First-principles data

O vacancy–H complex in the interface region of Al2O3 on the As-terminated (001) surface of In0.5Ga0.5As, interface 1 (upper In0.5Ga0.5As(001), As-terminated, against Al2O3) + 5.2 Å into a-Al2O3 by HISS (remark: one site in one model; one charge is only metastable; the passivant doesn't stay bonded at the defect; includes a wider rearrangement of the stack; the same calculation in HSE06 missed its lab check) => defect transition level (+3/+1) above E_V of In0.5Ga0.5As -0.43 eV